Computed values

Task: estimate the r²SCAN+D3(BJ) result for BaO4 (space group P2/m).
Answer: density of states within about 0.2 eV of the Fermi level 0.672 states/eV per atom

Task: estimate the SOGGA result for La2Zn5Sn3 (space group P-4m2) (cell parameters taken from La2Zn5Ga3).
Answer: density of states within about 0.2 eV of the Fermi level 0.328 states/eV per atom